Computed values

At the HSE06 level, Ba₂MgC₆O₆N₆(0001) [R-3] (top layer Ba, then C₃O₃N₃, from the bulk band edges) shows an E_vac − E_CBM of 0.4 eV.
According to r2SCAN, Cu₂WO₄(001) [P-1] (top layer half a plane of Cu, then CuO, from the bulk band edges) has an E_vac − E_CBM of 4.0 eV.
According to HSE06, lacunar spinel AlMo₄S₈(111) [F-43m] (top layer Al, then S, from the bulk band edges) has an E_vac − E_CBM of 5.5 eV.
At the HSE06 level, Hg₂ZnS₃(11-20) [P3m1] (top layer Hg₂ZnS₃, then Hg₂ZnS₃, from the bulk band edges) shows an E_vac − E_CBM of 5.1 eV.
According to HSE06, BaCuScS₃(130) [Cmcm] (top layer Cu, then Ba, from the bulk band edges) has an E_vac − E_CBM of 2.6 eV.
According to HSE06, Mg₂VO₃(10-10) [P-3m1] (top layer MgO, then VO, from the bulk band edges) has an E_vac − E_CBM of 1.4 eV.
According to r2SCAN+rVV10, cesium tetrathiotungstate(101) [Pnma] (top layer 2 S, then Cs, from the bulk band edges) has an E_vac − E_CBM of 3.3 eV.
At the HSE06 level, PNF₂(110) [Cmc2₁] (top layer F, then F and P, from the bulk band edges) shows an E_vac − E_CBM of 1.0 eV.
At the r2SCAN level, SrAg₂S₂(10-11) [P-3m1] (top layer Ag, then S, from the bulk band edges) shows an E_vac − E_CBM of 3.4 eV.
At the HSE06 level, the (11-2) face of α-trizinc bis(orthophosphate) [C2/c] (top layer Zn, then ZnO₂, from the bulk band edges) shows an E_vac − E_CBM of 3.0 eV.
At the r2SCAN+rVV10 level, AgCuIn₂Se₄(110) [I-4] (top layer CuInSe₂, then Se, from the bulk band edges) shows an E_vac − E_CBM of 5.2 eV.
According to r2SCAN+rVV10, In₂Se₅(101) [I4/m] (top layer Se, then In, Se and Se, from the bulk band edges) has an E_vac − E_CBM of 4.3 eV.
According to r2SCAN+rVV10, the (10-1) surface of C26H20N4O18Tb2 [P-1] (ending in H (out of CH) over 2 H (out of CH2O), O, half a plane of C2H2O2, CO (out of CH2O), C (out of CH) and C2H, from the bulk band edges) (remark: 4f levels left out) has an E_vac − E_CBM of 3.4 eV.
At the HSE06 level, yttrium orthoscandate(0001) [R-3] (top layer Y, then 3 O, from the bulk band edges) shows an E_vac − E_CBM of -1.6 eV.
According to r2SCAN, scandium sesquiselenide(001) [Fddd] (top layer ScSe₂, then Sc₂Se₂, from the bulk band edges) has an E_vac − E_CBM of 4.3 eV.
At the r2SCAN+rVV10 level, WMo₃Se₄S₄(0001) [P3m1] (top layer S, then Mo, S and S, from the bulk band edges) shows an E_vac − E_CBM of 4.7 eV.
At the HSE06 level, the (100) surface of La3MoN5 [I4/mcm] (ending in La over 2 N, from the bulk band edges) shows an E_vac − E_CBM of 0.6 eV.
At the HSE06 level, the (230) surface of LaMg2NbN4 [Pmn21] (ending in half a plane of La2Mg4Nb2N6 over N, from the bulk band edges) shows an E_vac − E_CBM of 0.2 eV.
According to HSE06, Lu₃CuO₆(1-10) [P-1] (top layer O, then O and O, from the bulk band edges) has an E_vac − E_CBM of 5.1 eV.
At the HSE06 level, the (010) face of CaGaO(BO₃) [Ccc2] (top layer O, then Ca, from the bulk band edges) shows an E_vac − E_CBM of 1.4 eV.
At the r2SCAN level, the (10-10) face of lithium niobite (LiNbO₂) (top layer Nb (out of NbO₂), then 2 O (out of NbO₂) and 2 Li, from the bulk band edges) shows an E_vac − E_CBM of 1.7 eV.
At the HSE06 level, Mn₂VSbO₆(10-1) [P2₁/c] (top layer half a plane of O, then half a plane of O and O, from the bulk band edges) shows an E_vac − E_CBM of 3.8 eV.
According to HSE06, the (10-10) surface of La3MnGaS7 [P63] (ending in S over S and La, from the bulk band edges) has an E_vac − E_CBM of 3.2 eV.
At the r2SCAN+U level, the (001) surface of Na3Fe(CO3)(PO4) [P21/m] (ending in NaO over C and O, from the bulk band edges) shows an E_vac − E_CBM of -0.2 eV.
According to HSE06, the (310) surface of quadruple perovskite CaCu3Mn4O12 [Im-3] (ending in O over CuMn2 (out of Cu2Mn2) and O, from the bulk band edges) has an E_vac − E_CBM of 4.9 eV.
At the r2SCAN+rVV10 level, the (10-1) surface of C14H14Cl2N4Zn [P21] (ending in H over H, from the bulk band edges) shows an E_vac − E_CBM of 1.9 eV.
At the r2SCAN level, pseudocubic Si₃P₄(110) [P-43m] (top layer SiP₂, then P, from the bulk band edges) shows an E_vac − E_CBM of 5.1 eV.
At the r2SCAN+rVV10 level, MgCd₄Te₅(100) [I-4m2] (top layer MgCd₄Te₅, then MgCd₄Te₅, from the bulk band edges) shows an E_vac − E_CBM of 4.2 eV.
According to r2SCAN, Ag₂GeS₃(010) [Cmc2₁] (top layer Ag₂S, then Ge, from the bulk band edges) has an E_vac − E_CBM of 4.8 eV.
At the r2SCAN level, charge-ordered BaYCo₂O₅(012) (top layer half a plane of O, then 2 O, 2 O, Co, Ba₂Y₂Co₂, Co, 2 O, 2 O, 2 O and 2 O, from the bulk band edges) shows an E_vac − E_CBM of 3.9 eV.
At the r2SCAN level, layered perovskite distrontium titanate(001) (top layer O, then Sr, from the bulk band edges) shows an E_vac − E_CBM of 1.6 eV.
At the r2SCAN level, Ca₃SiO(121) [Imma] (top layer 2 Ca, then Ca, from the bulk band edges) (remark: The ionisation energy lies outside the usual range, so it may be wrong) shows an E_vac − E_CBM of 1.3 eV.